We ran r2SCAN+U on Mn6(PO4)4·H2O in Cc and found that its VB1–VB2 splitting in the spin channel of the VBM is 0.01 eV. We ran r2SCAN+rVV10 on Cs2AgPuCl6 in Fm-3m and found that its VB1–VB2 splitting in the spin channel of the VBM is 0.04 eV and its splitting between the highest spin-up and highest spin-down valence states is 1.21 eV. When K₄CuMg₃F₁₂ in #229 is calculated with DFT-r2SCAN, the VB1–VB2 splitting in the spin channel of the VBM is 0.88 eV and the splitting between the highest spin-up and highest spin-down valence states is 0.73 eV. We ran r2SCAN+U on LiNi2P3O10 in P21/m and found that its VB1–VB2 splitting in the spin channel of the VBM is 0.05 eV.